crystal  symmetry  case  theory  remark  result
Mo3Al  #223  P trapped at a vacancy of Al, nearest neighbors of P: 12 Mo  r2SCAN  -  lowest of the three local vibrational mode energies of P (host atoms fixed) 29 meV; P vibrational energy ħω (middle of three modes, frozen host lattice) 29 meV; ħω_max of the three P modes (fixed host) 29 meV
4H-SiC  P63mc  B on C's site next to Sc on Si's site, in its lowest form at each charge  DD-r2SCAN  the pair may not be bound; not checked against measurements  min eig(P_ij), elastic dipole tensor, q = -2, E_F − E_VBM = 0 (positive for expansion) 17.9 eV; second-largest principal value of the elastic dipole tensor P_ij at q = -2 with the Fermi level at the valence band edge (positive sign for expansion) 23.6 eV; elastic dipole tensor, max. principal value (q = -2, E_F at VBM, > 0 for expansion) 23.6 eV
hydrogen-terminated germanium (110) with one Ge-H bond per top-layer atom  -  etch step (*Ge)(*GeH)2Ge(OH) + H2O(g) + H2O(g) → (*Ge)(*GeH)Ge(OH)2 + *GeH2 + H2O(g) (H2O breaking the Ge-Ge chain bond, with a second H2O as the proton's relay), computational cell spanning 1.36 nm² in the surface plane  HSE06-D3(BJ)//r2SCAN+rVV10  its k-points omit Γ, so the gap may be too wide  slab LUMO energy vs. vacuum after reaction, with any gas-phase product removed -2.82 eV
molybdenum phosphide  #187  free-standing 1.13 nm thick (11-20) film, thickness: 7 atomic layers, adsorbate: F (ordered, top side only), coverage: 5.6 atoms/nm²  PBEsol on rescaled r2SCAN geometries  functionals differ widely on its moments  N(E_F) per atom of the conductor 0.680 states/(eV atom)
hydroxylated β-Ga2O3(010), with 5.8 terminal OH and 5.8 bridging OH per nm²  -  surface O atom (bonded to H and Ga, and to Mg of the adsorbate; 0.2 Å below the adsorbate-free surface's top heavy atom; one of 2 alike) beside the adsorbed product of the step O-H* + MgCp2 → O-Mg(C5H5)* + CpH, coverage 0.73 per nm²  r2SCAN+rVV10  the product may have lower forms  bonded O–H distance 0.96 Å; bonded O–Ga distance 1.87 Å; substrate–adsorbate bond distance d(O–Mg) 2.02 Å
a single Cu adatom on Al(111) with In in a quarter of its top layer  -  -  transition-state theory on PBEsol  not checked against measurements; the adatom is metastable, as it's lower once it enters or rearranges the surface; the added element's arrangement is assumed; the prefactor is assumed, and may be tenfold off  k_ex per path, adatom ↔ surface atom (T = 25 °C) 3.7e+06 s⁻¹; k_ex per path, adatom ↔ surface atom (T = 100 °C) 8.3e+07 s⁻¹; k_ex per path, adatom ↔ surface atom (T = 250 °C) 3.1e+09 s⁻¹; k_ex per path, adatom ↔ surface atom (T = 400 °C) 2.5e+10 s⁻¹
bare (110)-oriented tungsten surface  -  C atom (bonded to H and 2 C, and to 3 W of the surface) of intact adsorbed ZrCp(NMe2)3, surface coverage 0.88 nm⁻²  PBEsol ΔSCF on r2SCAN+rVV10 geometries  not checked against measurements; partly dissociated, with a bond stretched by over 18%  core-level C 1s binding-energy shift (relative to C bonded to H, 2 C and Zr in gaseous ZrCp(NMe2)3, after adding the adsorbate-free surface's work function) -0.13 eV
silicon–hydrogen bond scission in Si(OH)3-H on reaction with NH2O⁻ under aqueous conditions  -  microsolvated by 3 extra waters, 1 mol/L etchant, associative route  ωB97M-V/C-PCM//B3LYP-D4  this method missed its lab check  ΔG_RC relative to isolated reactants (T = 25 °C) -38.5 kJ/mol; G(TS1) − G(separated reactants) for Si–O formation at 25 °C 7.4 kJ/mol; ΔG for forming the first intermediate, an adduct, from the separate reactants at 25 °C -7.8 kJ/mol; G(TS2) − G(separated reactants) for the Si–H bond-breaking step at 25 °C 29.9 kJ/mol; relative Gibbs energy ΔG of INT2 (bond cleaved, incoming group bound to the central atom, 25 °C, separated reactants as zero) -3.1 kJ/mol; relative free energy of the product complex (PC) at 25 °C, with the sum of the isolated reactants set to zero -105.7 kJ/mol